Compound  Symmetry  Method  Remark  Result  experimental value
GeTeSe  P21/m  r2SCAN+rVV10  may be too low, without LO-TO splitting  highest phonon frequency 234 cm-1  -
YBi2IrO8  Cmmm  r2SCAN meta-GGA  has imaginary modes; may be too low, without LO-TO splitting  highest phonon frequency 639 cm-1  -
K2Ni(CO3)2·4H2O  P21/c  r2SCAN+U+rVV10  -  highest phonon frequency 3458 cm-1; highest longitudinal phonon frequency at gamma 3458 cm-1; mean phonon frequency 898 cm-1; Debye temperature of the mean phonon frequency 1723 K; widest phonon gap 1132 cm-1; zero point energy 167.1 meV/atom  -
NaBaPdH3  P63/mmc  r2SCAN meta-GGA  -  highest phonon frequency 1564 cm-1; mean phonon frequency 439 cm-1; Debye temperature of the mean phonon frequency 843 K; widest phonon gap 718 cm-1; zero point energy 81.7 meV/atom; isochoric specific heat at 298 K 0.404 J/(g K)  -
AgGaCr4S8  F-43m  r2SCAN meta-GGA  -  highest phonon frequency 402 cm-1; mean phonon frequency 244 cm-1; Debye temperature of the mean phonon frequency 468 K; widest phonon gap 0 cm-1; zero point energy 45.3 meV/atom; isochoric specific heat at 298 K 0.479 J/(g K)  -
ferroelectric orthorhombic zirconia  -  r2SCAN meta-GGA  -  highest phonon frequency 792 cm-1; highest longitudinal phonon frequency at gamma 792 cm-1; mean phonon frequency 373 cm-1; Debye temperature of the mean phonon frequency 715 K; widest phonon gap 0 cm-1; zero point energy 69.3 meV/atom  ZrO2 (fluorite, Fm-3m): zone-centre LO phonon 680 cm⁻¹
PrRu2P2  I4/mmm  r2SCAN meta-GGA  -  highest phonon frequency 402 cm-1; mean phonon frequency 220 cm-1; Debye temperature of the mean phonon frequency 422 K; widest phonon gap 68 cm-1; zero point energy 40.9 meV/atom; isochoric specific heat at 298 K 0.275 J/(g K)  -
ZnNiPt2O6  Cmmm  r2SCAN+U  -  highest phonon frequency 758 cm-1; highest longitudinal phonon frequency at gamma 755 cm-1; mean phonon frequency 404 cm-1; Debye temperature of the mean phonon frequency 775 K; widest phonon gap 0 cm-1; zero point energy 75.1 meV/atom  -